Formula; Case; Functional; Remark; Result
gallium zinc oxide (amorphous, 1 Ga per 1 Zn); "Ga atom (bonded to 5 O; 3.98 Å from the defect) at an O vacancy (charge +2; the missing O was bonded to 4 Zn; nearest metals Zn at 2.3 Å, Zn at 2.5 Å, Zn at 2.7 Å, Zn at 2.7 Å and Ga at 3.3 Å)"; HSE06 on r²SCAN geometries; "such values missed their lab check; a learned potential made the glass"; quadrupole coupling C_Q of ⁷¹Ga 13.1 MHz
amorphous Ga2O3; "Ga atom (bonded to 4 O; 3.32 Å from the defect) at an O vacancy holding one H (charge +1; as H on metal; the missing O was bonded to 3 Ga; nearest metals Ga at 1.8 Å, Ga at 2.1 Å, Ga at 2.4 Å, Ga at 3.2 Å and Ga at 3.5 Å)"; LAK on r²SCAN geometries; "such values missed their lab check; a learned potential made the glass"; quadrupole coupling C_Q of ⁷¹Ga -7.6 MHz
amorphous In-Ga oxide (In:Ga = 1:5); "Ga atom (bonded to 4 O; 3.86 Å from the defect) at an O vacancy (charge 0; the missing O was bonded to 3 Ga; nearest metals Ga at 1.9 Å, Ga at 2.2 Å, Ga at 2.4 Å, Ga at 2.6 Å and Ga at 3.9 Å)"; DFT (r2SCAN); "such values missed their lab check; a learned potential made the glass"; "quadrupole coupling C_Q of ⁷¹Ga 20.9 MHz; field-gradient asymmetry η 0.40"
a-In–Ga–Zn–O with cation ratio In:Ga:Zn = 1:4:1; Ga atom (bonded to 4 O at 1.80 to 1.88 Å), quenched structure 3, no defects; DFT (r2SCAN); "such values missed their lab check; a learned potential made the glass"; "quadrupole coupling C_Q of ⁷¹Ga -12.8 MHz; field-gradient asymmetry η 0.72"
gallium zinc oxide (amorphous, 5 Ga per 1 Zn); "Ga atom (bonded to 4 O; to 5 O without the defect; 3.69 Å from the defect) at an O vacancy with one H 3.9 Å away (charge +1; as H on metal; the missing O was bonded to 3 Ga; the metals nearest to the vacant site are Ga at 1.8 Å, Ga at 2.1 Å, Ga at 2.4 Å, Ga at 2.9 Å and Ga at 3.2 Å)"; HSE06 on r²SCAN geometries; "such values missed their lab check; a learned potential made the glass"; quadrupole coupling C_Q of ⁷¹Ga -21.6 MHz
gallium zinc oxide (amorphous, 2 Ga per 1 Zn); "Ga atom (bonded to 4 O; 2.86 Å from the defect) at interstitial H (charge -1; as a hydroxyl; nearest metals Ga at 2.3 Å, Zn at 2.5 Å, Ga at 2.7 Å, Zn at 2.8 Å and Ga at 2.9 Å)"; DFT (r2SCAN); "such values missed their lab check; a learned potential made the glass; metals trap two of the electrons"; "quadrupole coupling C_Q of ⁷¹Ga 14.3 MHz; field-gradient asymmetry η 0.58"